Calculated properties

* VMoRh6 (P-6m2): r²SCAN magnitude of the Mo quadrupole coupling constant 1.29 MHz, Mo NQR frequency ν_NQR (highest line) 0.388 MHz
* Ba2GaAl4Ge3 (P-4m2): r²SCAN reflection dip wavelength λ_dip 690 nm, R_min at the reflectivity dip 53 %
* MnNiPdPt (#47): r²SCAN density of states at the Fermi level 0.56 per eV per atom
* BaMgRu₂Ge₂ (#99): r²SCAN E_form -0.41 eV/atom
* LiVFeSi (F-43m): r²SCAN energy above the convex hull 47 meV/atom, cohesive energy of the solid 4.22 eV/atom, density 5.41 g/cc
* YIn₈ (#139): r²SCAN interband contribution to ε2 at 3 eV 7.5, interband contribution to ε2 at 5 eV 2.1
* Y₅P₄Te (#71): r²SCAN real part of the dielectric function at 633 nm 10, ε2 at 633 nm 6.3
* HoOsB₂ (#62): r²SCAN average Bader charge of Ho 1.59 e, average Bader charge of Os -0.54 e, average Bader charge of B -0.53 e
* Mg3RuPd2Sn3 (P-62m): r²SCAN elastic constant C11 169 GPa, elastic constant C12 95.9 GPa, elastic constant C13 73.6 GPa, elastic constant C33 106 GPa, elastic constant C44 39.3 GPa
* SrMg₂Ag₄ (#139): r²SCAN C_abs/V of a small sphere in water (400–700 nm) 25 μm²/μm³, C_abs/V of a small sphere in water (700–1350 nm) 2.7 μm²/μm³
* NiFeSi₂O₆ (#15): r2SCAN+U elastic constant C46 10.8 GPa
* MnIrPdAl (I-4m2): r²SCAN Fermi-level DOS including spin-orbit effects 0.14 per eV per atom
* CuAlSeS (#24): r²SCAN E_form -0.85 eV/atom
* La₃Fe₄Al₂ (#12): r²SCAN number of electrons in occupied 3p states per Al atom 2.5, centre of gravity of the occupied Al 3p states with respect to the Fermi energy -2.23 eV
* K(H₂SO₄)(HSO₄) (#14): r²SCAN average volume per atom 12.5 Å3/atom
* Sr₄AuN (#88): r²SCAN interband contribution to ε2 at 3 eV 5.0, interband contribution to ε2 at 5 eV 3.1